Calculated properties

K3Rb5Pd4S4Se4 [P1] was studied in HSE06 (remark: doubtful: it includes the strain energy of another functional's geometry), where its alloy formation enthalpy from the Cm parent compounds Rb2PdSSe and K2PdSSe equals 2.461 meV per atom.
Pd4K5Rb3S4Se4 [P1, No. 1] was studied in AM05 (remark: doubtful: it includes the strain energy of another functional's geometry), where its alloy formation enthalpy from the Cm parent compounds Rb2PdSSe and K2PdSSe equals 3.299 meV per atom.